(100)-oriented PtRh surface (P4/nmm), 10.9-Å-thick slab | hybrid DFT (HSE06) | work function: 4.78 eV
(110)-oriented CaBa5 surface (Amm2), 9.1-Å-thick slab | DFT (LDA) (remark: doubtful: the cells may differ in a second way, such as a distortion that only some of them made, so their differences needn't come from the stated change) | work function: 0.72 eV
(100)-oriented BiTi2 surface (I4/mmm), 6.1-Å-thick slab | DFT (LDA) | work function: 4.19 eV
(100)-oriented Al2PdTi3 surface (Cmmm), 7.6-Å-thick slab | HLE17 | work function: 4.34 eV
TiCoNiZn (I-4m2), (100) surface, 3.8 Å film | r²SCAN+rVV10 | work function: 4.30 eV
Au2Zr, (110) thin film, around 10 angstroms thick, outermost gold swapped out for cadmium | DFT (r2SCAN) | work function: 4.13 eV
(010)-oriented Sn2Ti surface (Fddd), 9.7-Å-thick slab | HSEsol | work function: 4.02 eV
(110)-oriented A15 W surface, 11.6-Å-thick slab | HSE03 | work function: 4.72 eV; vs measured: W (Im-3m): work function = 5.25 eV ((110) face, clean surface before Cs exposure)